Sc3AlO6 (space group R3)
functional: SevenNet-l3i5 (machine-learned potential)
incompressibility: 178 GPa

Ca4N2HBr (space group R-3m)
functional: PBEsol+D3
elastic stiffness c33: 91.56 GPa
elastic stiffness c44: 37.08 GPa
ν (Hill average): 0.214
polycrystalline longitudinal elastic wave velocity vl: 6.070 km/s
transverse acoustic velocity vT in polycrystalline form: 3.662 km/s
elastic-constant Debye temperature TD: 466.1 K

Mg2MnN3 (space group P-1), -2% axial strain in the [001] direction
functional: PBEsol
distance from nitrogen to the furthest atom in its first coordination sphere: 1.812 angstrom
mean ε_trans: 1.421 %

Na2SnBrI3 (space group I4mm), at 1.5 GPa
functional: N12
theoretical lowest direct bandgap: 0.789 eV

C14H14Cl2N2OZn (space group P-1)
functional: M06-2X
theoretical bandgap: 5.3 eV

AgNi2AsO6 (space group R3), magnetic moments reversed on every other (10-11) plane
functional: MS-B86bl
remark: doubtful: it includes the strain energy of another functional's geometry
energy with respect to the ferromagnetically initialized state: -2.19 meV per Ni atom

La2AgAuO4 (space group P-1)
functional: HSE06
electron effective mass: 0.59 m0

W3Si4 (space group I4/mmm)
functional: PBEsol
remark: without LO-TO splitting
highest phonon wavenumber at q = 0 (without LO–TO splitting): 439 cm^-1

SnPt2S4Se2 (space group P3m1), (0001) in-plane biaxial strain of +0.75%
functional: PET-MAD-S 1.6+D3(BJ) (machine-learned potential)
strain energy: 1.248 meV atom⁻¹
mean in-plane stress σ∥ (positive = tensile): 1.309 GPa

Nb4Mn4Ni4Tl3Ga (space group P-43m), on the lattice of Nb4Mn4Ni4Al3Ga
functional: HISS
DOS within ~0.4 eV of EF: 0.442 states/eV per atom

ordered Cd0.75Hg0.25S (space group Pmm2)
functional: mTASK
electron effective mass: 0.20 m0

Hf4NbMoSe6Te6 (space group P1)
functional: PBEsol+DMFT
maximum long-time d-shell magnetic moment in the paramagnetic phase: 0.855 μ_B
max. instantaneous d moment: 1.951 μ_B